Simulation summary

According to r²SCAN, VMo2NbS8 in P-6m2 has a magnetic moment of 0.15 μB/atom.

At the SevenNet-l3i5 (machine-learned potential) level, Cu2NI in P-4m2 (remark: doubtful: it relaxed to a cell whose proportions differ from the given one's by over 8%) shows a volume of 18.0 Å³/atom.

At the GGA-PBEsol level, SiGa in I-4m2 shows a density of 4.913 g/cm³, a mean distance to the nearest neighbour of 2.577 Å, a lattice constant a of 4.978 Å, a lattice constant c of 2.668 Å and a mean distance from the Ga site to its 6 nearest neighbours of 2.607 Å.

According to GGA-PBEsol, Ir4GdMg in F-43m has a density of 15.47 g/cm³, a mean distance to the nearest neighbour of 2.769 Å, a lattice constant a of 7.418 Å and a mean distance from the Ir site to its 6 nearest neighbours of 2.623 Å.

At the GGA-PBEsol level, NbTaK2O6 in P4/mmm (+5.4% shear, axes [001] and [100]) (remark: doubtful) shows an electron effective mass of 0.40 m_e.

According to r²SCAN, beta-nickel monoaluminide (uniaxial [001] strain of -1.6%) has a density of states within about 0.2 eV of the Fermi level of 0.398 states/eV per atom, a mean Fermi velocity of 7.608 10⁵ m/s, an energy relative to the unstrained cell of 0.654 meV/atom and a uniaxial stress, positive in tension of -1.217 GPa.

In the lab, FeSb (NiAs type, P63/mmc) shows a = 4.068 Å. In the lab, FeSb (hexagonal, P63/mmc) shows a density of 8.05 g/cm³ (X-ray diffraction). At the GGA-PBE level, FeSb (iron monoantimonide) in P6_3/mmc (AFM, alternating (0001) planes) shows a lattice constant a of 3.963 Å, a lattice constant c of 5.027 Å, a density of 8.626 g/cm³ and a mean distance to the nearest neighbour of 2.562 Å.

At the r²SCAN level, Ge3Sn3N8 in P-6 shows a computed band gap of 1.17 eV.

At the HSE level, a sheet of MnFeP2Se6 shows a magnetic moment of 0.90 μB/atom.

According to MACE-MPA-0 (machine-learned potential), Hf2Sr2SiCl5 in Immm (+1% biaxial strain parallel to (010)) has a volume of 24.8 Å³/atom.

At the GGA-PBE level, Ga2In3P5 in I-4m2 (uniaxial [100] strain of +2.4%) shows a hole mass (harmonic mean over directions) of 0.143 m_e, an energy relative to the unstrained cell of 3.963 meV/atom and a uniaxial stress, positive in tension of 2.215 GPa.

According to HSE03, TiHfBaSrO6 in P4/mmm (in the unit cell of SrBaHfZrO6) has a computed smallest direct gap of 2.977 eV.

At the LDA level, Ga2S2Te in I4_1md (+1.6% biaxial strain parallel to (001)) (remark: doubtful) shows a hole mass (harmonic mean over directions) of 1.737 m_e.

According to HSE03, AlGa2ScN4 in P-42m has a computed smallest direct gap of 3.740 eV.

At the GGA-PBE level, AlInCdO4 in R3m (remark: doubtful: the differences between the cells may be largely numerical noise or rounding) shows a hole mass (harmonic mean over directions) of 2.920 m_e.

At the GGA-PBE level, Al2Tl2SO3 in R-3m shows a hole mass (harmonic mean over directions) of 0.944 m_e.